DFT results

r²SCAN on HSE06 geometries predicts that interstitial B in monoclinic HfO2 (P21/c) (charge -2, spin 1/2, about C1 symmetry, nucleus: B with 1 O at 1.48 Å and 5 Hf at 2.26 to 2.83 Å, part of the defect and with the most spin) (remark: this charge is never the stable one) has an e²qQ/h for ¹¹B of -2.32 MHz and a site spin magnetisation (Voronoi-cell integration) of 0.441 electrons. HSE06 on r²SCAN geometries predicts that an O atom (bonded to 1 In and 2 Ga; 3.44 Å from the defect) at interstitial H (charge -1; as a hydroxyl; nearest metals In at 2.6 Å, In at 2.8 Å, In at 2.9 Å, Ga at 3.0 Å and In at 3.1 Å) in amorphous phase of In-Ga-Zn-O with 2:2:1 cation stoichiometry (remark: such values missed their lab check; a learned potential made the glass; the structure isn't a minimum in HSE06; metals trap two of the electrons, and in HSE06 such forms are almost never as stable as charge +1; includes a lasting rearrangement of the glass) has a ¹⁷O QCC (C_Q) of 5.83 MHz. hybrid DFT (HSE06) predicts that an O vacancy holding one H (charge 0; as H on metal; the missing O was bonded to 1 Ga and 3 Zn; nearest metals Zn at 1.5 Å, Ga at 2.1 Å, Zn at 2.6 Å, Zn at 3.1 Å and Ga at 3.2 Å) in amorphous phase of In-Ga-Zn-O with 1:3:6 cation stoichiometry (remark: not checked against measurements; a learned potential made the glass) has an energy relative to the average of the states with one more and one fewer electron (positive means this form is never stable) of 2.14 eV. HSE06 on r²SCAN+rVV10 geometries predicts that P42/nmc tetragonal HfO2 containing 12.5% titanium on the metal sites (fully relaxed, single Hf28Ti4O64 SQS) (remark: not checked against measurements; the tetragonal cell is distorted, and is tetragonal only on average) has a highest occupied energy level vs. that of the polar Pca2_1 polymorph, aligned on the anions of -0.14 eV and a conduction-band offset relative to the polar Pca21 phase (anion-aligned) of 0.18 eV. DFT (r2SCAN) predicts that N_O in amorphous In-Ga oxide (In:Ga = 1:2) (at an O site with original bond lengths of 1.84 and 1.88 Å (Ga–O) and 2.17 Å (In–O)) (remark: a learned potential made the glass; not checked against measurements, and a related check on crystals missed; a single hole may be bound too weakly; one site in one model) has a (0/1−) level's depth below the conduction band minimum of 0.63 eV and a (0/1−) level relative to the valence band maximum of 1.08 eV. DD-PBE0 predicts that (O2)_i in a-InGaO (In:Ga = 2:1) (at a site beside a void where it rests at charge 0 as a triplet O2 molecule, with O bonded to Ga at 2.33 Å, and O bonded to In at 2.41 Å) (remark: a learned potential made the glass; not checked against measurements, and a related check on crystals missed; one site in one model; includes a lasting rearrangement of the glass) has a (0/2−) level's depth below the conduction band minimum of 1.09 eV and a (1−/2−) level's depth below the conduction band minimum of 0.59 eV. HSE06 (relaxed in HSE06) predicts that O interstitial in an amorphous Ga-Zn mixed oxide (Ga:Zn = 5:1 by moles of metal) (at a site where it rests at charge 0 as a peroxide ion, with O bonded to Ga at 1.82 Å, and O bonded to Zn at 1.92 Å, Ga at 1.92 Å) (remark: a learned potential made the glass; not checked against measurements, and a related check on crystals missed; one site in one model) has an effective electron–electron correlation energy U of -0.27 eV. HISS predicts that an N dangling bond (backed by two Si) near the interface of Si3N4 on the polar faces of Al0.25Ga0.75N (3.3 Å into the amorphous Si3N4 from interface 2, the N face, (000-1), of Al0.25Ga0.75N against Si3N4, total charge +1, reaction: N-H + H on an anion → bare N + H2) (remark: one path at one site in one model; the bonds that change differ from those named; an end point may not be fully relaxed; more than one step, with one saddle converged; a lower spin state wasn't relaxed; not checked against measurements) has an E(TS) − E(neutral DB) − E(H2, gas) − E(hole at Al0.25Ga0.75N VBM) of -1.68 eV. PBE0-D3(BJ)//ωB97X-D3(BJ) predicts that the gas-phase DEA channel SiH(SiH3)2 + e⁻ → SiH3SiH⁻ + SiH3 (remark: not checked against measurements) has an Eth (thermochemical, 0 K) of 0.97 eV. RPBE-D3//r²SCAN+rVV10 gives HCl adsorbed on fluorinated MgO(111), with 13.1 bridging F per nm² (molecularly adsorbed at 1.09 per nm²) (remark: not checked against measurements) a ΔE_ads (negative means binding) of -0.17 eV. r²SCAN-D4//ωB97X-D3(BJ) gives the gas-phase EI fragmentation pathway WCl2(OH) + e⁻ → WCl(OH) + Cl⁺ + 2e⁻ (remark: not checked against measurements; a ground state's spin is unsure) an Eth (thermochemical, 0 K) of 17.78 eV. CCSD(T)//ωB97X-D3(BJ) predicts that the gas-phase dissociative electron attachment e⁻ + TeMe(NHMe) → Te(NHMe) + CH3⁻ (remark: not checked against measurements) has an Eth (thermochemical, 0 K) of 2.09 eV. r²SCAN+rVV10 predicts that the reaction Si-N + H2O → Si-OH + H-N of one molecule with one Si-N bond in amorphous SiN:H containing 20 at.% hydrogen (modeled as Si44N62H26) (attack at the Si of one SiN4 unit, 1.76 Å bond taken as typical, leaving N shared by 3 Si at 120° and 122° to this bond) (remark: barely checked against measurements; the glass is a bond-switching model; probably about 0.2 eV too low, to judge by coupled cluster on molecules; the attacked bond doesn't fully break) has an E(TS) − E(free molecule) − E(empty glass) of 1.78 eV and an Ea (from the molecule's lowest state next to the bond) of 2.15 eV. r²SCAN-D4//ωB97X-D3(BJ) gives gaseous Zn(OAc) (name: (acetato)zinc) (remark: not checked against measurements) a vertical IP of 8.29 eV, an adiabatic ionization energy of 8.09 eV, an EA_v of 1.28 eV, an adiabatic electron affinity including structural rearrangement of the anion of 1.68 eV and a VDE of the rearranged anion of 2.41 eV. ωB97M(2)//PBE0-D3(BJ) predicts that the gas-phase reaction TiCp2Me2 + H2O → TiCp2Me(OH) + CH4 (remark: not checked against measurements; the barrier from the reactants' complex may be much higher) has a one-step barrier height in enthalpy at 298 K with respect to the free reactants of 76.0 kJ mol⁻¹. ωB97X-D3(BJ) predicts that gaseous MoHCl2⁺ (triplet, cation of: dichlorohydridomolybdenum) has a Hirshfeld partial charge on molybdenum of 0.88 e, a Hirshfeld partial charge on hydrogen of -0.02 e, a net charge on each Cl atom from Hirshfeld population analysis of 0.07 e, a Hirshfeld ρs(Mo) of 1.91, a Hirshfeld ρs(H) of 0.01 and a Hirshfeld spin on each Cl of 0.04. transition-state theory on rev-vdW-DF2//r²SCAN+rVV10 predicts that the reaction WF6 → WF5* + F* at a full inhibitor layer of bis(dimethylamino)dimethylsilane (bound by SiMe2(NMe2)2 + H* → SiC4H12N* + C2H7N; 2.1 per nm²) on amorphous SiO2 surface with an OH density of 4.1 nm⁻² (at a gas pressure of 10 Pa, in a 1.45 nm² simulation cell) (remark: not checked against measurements; a product has no bond to the surface, and might desorb; a surface atom is drawn up, over an unknown barrier; an unconfirmed saddle; one patch of a glass that a learned potential made; the product can fall back, so it assumes a further step that takes 1 s; the slab has a lower form; with estimated vibrations) has a log10 of the net turnover frequency in s⁻¹ at 250 °C, neglecting competing reactions of -14.4, a log10 of the net turnover frequency in s⁻¹ at 400 °C, neglecting competing reactions of -11.4 and a log10 of the net turnover frequency in s⁻¹ at 550 °C, neglecting competing reactions of -10.7. r²SCAN+rVV10 gives an N atom (bonded to 2 C and Hf) of intact adsorbed Hf(NMe2)4 on clean TiN(100) surface (θ = 0.86 nm⁻²) a bond length d(N-C) of 1.45 Å, a bond length d(N-Hf) of 2.10 Å and a height above the topmost non-hydrogen atom of the adsorbate-free surface of 4.5 Å. DFT-PBEsol predicts that V_Si on the Si/Ti-terminated (110) surface of FeB-type TiSi (without surface reconstruction) (remark: the same calculation in r2SCAN missed its lab check on pure metals' adatoms; a lower path may exist; uses lower magnetic states in which it wasn't relaxed; another, rearranged cut of this plane is lower; this ideal face wouldn't be stable in equilibrium; the path runs obliquely to this direction) has a migration barrier along [001] of 1.69 eV, a total activation energy of diffusion (E_form + E_mig) in the [001] direction, stoichiometric crystal at 300 °C of 3.41 eV, an Em⊥, migration barrier perpendicular to the [001] direction of 1.69 eV and a ΔEf + ΔEm for diffusive transport perpendicular to [001], stoichiometric crystal at 300 °C of 3.41 eV. hybrid DFT (HSE06) predicts that polar orthorhombic (Pca21) HfO2 with Sr on 9.38% of the cation sites and compensating vacancies on 4.69% of the O sites (stress-free, one quasi-random Hf29Sr3O61 cell) (remark: not checked against measurements; the polar phase is strongly distorted) has a calculated bandgap (counting any defect levels) of 5.58 eV. rev-vdW-DF2 predicts that SiH2N(C(CH3)(NCH3))(CH3) adsorbed on a silicon-terminated CoSi2(111) slab has a longest Si-H bond length in the adsorbate of 1.51 Å. PBEsol + Boltzmann transport with a constant mean free path gives Pt9Sc5Si7 (#174) (r2SCAN-optimized geometry) (remark: the same calculation in r2SCAN missed its lab check; so anisotropic that a polycrystal's value can lie far from the mean) an ordinary Hall coefficient for B ∥ a and ωcτ ≪ 1 at 295 K (RH < 0 for electrons) of 32.6 ×10⁻¹⁰ m³/C, a low-field ordinary Hall coefficient RH at 295 K for B ∥ c of -20.8 ×10⁻¹⁰ m³/C and an ordinary RH at 295 K (low-field limit, directional average, negative if electron-like) of 14.8 ×10⁻¹⁰ m³/C. DFT (r2SCAN) gives N_O in amorphous In-Zn oxide (In:Zn = 1:3) (on a fourfold-coordinated O site with Zn (1.96, 1.96, 1.99 Å) and In (2.18 Å) neighbors in the pristine host) (remark: a learned potential made the glass; not checked against measurements, and a related check on crystals missed; a single hole may be bound too weakly; one site in one model; may include the glass's own relaxation; in a larger cell the conduction band may take its electrons) a (1+/0) level's depth below the conduction band minimum of 0.72 eV, a (0/1−) level's depth below the conduction band minimum of 0.10 eV, a (1+/0) level relative to the valence band maximum of 0.12 eV and a (0/1−) level relative to the valence band maximum of 0.73 eV. scalar-relativistic MP2 predicts that the germanium–iridium neutral-atom pair in isolation (pair energy minus the sum of the isolated-atom energies, lowest state found) (remark: not checked against measurements) has an interaction energy ΔE_int at 0.9 Å of 303.3 eV. detailed balance with unit sticking on RPBE//rev-vdW-DF2 gives the CH3NCH2/Ir(111) adsorption system (remark: the same calculation in rev-vdW-DF2 missed its lab check on binding energies) a log10 of the thermal desorption rate constant k_des in s⁻¹ at 200 °C of 10.2, a log10 of the thermal desorption rate constant k_des in s⁻¹ at 300 °C of 11.6 and a log10 of the thermal desorption rate constant k_des in s⁻¹ at 400 °C of 12.6. transition-state theory on r²SCAN+rVV10 (no better than guessing on published processes) predicts that the initial uptake of trichloro(cyclopentadienyl)hafnium with no inhibitor on bare Cu(111) against SiOCH (modelled by methylated amorphous SiO2 with 2.8 Si-CH3 and 1.4 OH per nm²) (precursor pressure of 10 Pa) (remark: this method missed its lab check on sticking probabilities; first steps on ideal surfaces, not a film's selectivity; one patch of a glass that a learned potential made; the limits are for a further step that takes 1 s or no time; the slab may have a lower form; this approach missed its lab check on selectivity) has a lower limit of log10 r_uptake(Cu(111)) − log10 r_uptake(SiOCH) at 150 °C of -0.9, a lower limit of log10 r_uptake(Cu(111)) − log10 r_uptake(SiOCH) at 250 °C of -3.0, a lower limit of log10 r_uptake(Cu(111)) − log10 r_uptake(SiOCH) at 350 °C of -4.4, an upper limit of log10 of the uptake rate on Cu(111) over that on SiOCH at 150 °C of 2.0, an upper limit of log10 of the uptake rate on Cu(111) over that on SiOCH at 250 °C of 2.7 and an upper limit of log10 of the uptake rate on Cu(111) over that on SiOCH at 350 °C of 3.2. rev-vdW-DF2 gives the W(CH3)5/W(110) adsorption system (remark: this method missed its lab check; some starts fell apart, so it may be short-lived) a formation energy relative to W(s), CH4(g) and H2(g) of 2.39 eV. detailed balance with unit sticking on r²SCAN+rVV10//rev-vdW-DF2 gives the H2O2/Cu(111) adsorption system (remark: the same calculation in rev-vdW-DF2 missed its lab check on binding energies) a log10 of the thermal desorption rate constant k_des in s⁻¹ at 200 °C of 9.7, a log10 of the thermal desorption rate constant k_des in s⁻¹ at 300 °C of 10.6 and a log10 of the thermal desorption rate constant k_des in s⁻¹ at 400 °C of 11.2. rev-vdW-DF2 predicts that SiHCl2 adsorbed on Ni/Si-terminated NiSi(111) precovered with 2.6 Si per nm² (1.16 nm² cell) has a q_ads (Bader) of -0.08 e, a ΔWF on adsorption of 0.23 eV and a highest-frequency harmonic mode of the adsorbate of 2149 1/cm. LC-ωPBE-D3(BJ)/SMD//B3LYP-D4 gives the oxidation of the Si–Ge bond in Si(OSiH3)2(GeH3)-GeH3 (a cluster model of SiGe beneath its native oxide) by HO2⁻ in aqueous solution (3 additional explicit water molecules, 1 M etchant, stepwise oxidation) (remark: this method missed its lab check; the change with temperature is unreliable; rough, as its top isn't a saddle; ωB97M-V's barriers for Ge and SiGe are far above those from measured etch rates) a base-10 logarithm of the per-bond Eyring rate in s⁻¹ at 80 °C and an etchant concentration of 1 mol L⁻¹ of 6.0. HSE06-D3(BJ)//r²SCAN+rVV10 predicts that a neutral In atom on Al's site in clean AlN(0001)-2×2 with Al adatoms (1.00 nm² cell) (remark: r2SCAN+rVV10 missed its lab check) has a segregation energy from the fifth atomic layer to an adatom's place (negative if favourable) of -3.73 eV, a segregation energy from the fifth atomic layer to the top atomic layer (a site that bears an adatom) (negative if favourable) of -1.81 eV, a segregation energy from the fifth atomic layer to the top atomic layer (a threefold site) (negative if favourable) of -1.70 eV and a segregation energy from the fifth atomic layer to the third atomic layer (negative if favourable) of -0.01 eV. HSE06 on r²SCAN geometries gives an O atom (neighbours Ga at 1.88 Å (which has 4 O), Zn at 1.95 Å (3 O), Zn at 2.23 Å (4 O), In at 2.23 Å (6 O); 2.42 Å from the defect) at an O vacancy (charge +1; the missing O was bonded to 2 In and 2 Zn; nearest metals Zn at 1.8 Å, Zn at 1.9 Å, In at 2.2 Å, In at 2.6 Å and Ga at 3.3 Å) in amorphous phase of In-Ga-Zn-O with 2:1:2 cation stoichiometry (remark: not checked against measurements; a learned potential made the glass; it may ionize in a larger cell; this form is never the stable one in HSE06) an A_iso(¹⁷O) of -52.6 MHz, a smallest-magnitude principal value of the ¹⁷O hyperfine tensor of -44.7 MHz, a ¹⁷O hyperfine tensor eigenvalue of second-largest magnitude of -45.0 MHz and a largest-magnitude principal value of the ¹⁷O hyperfine tensor of -68.2 MHz.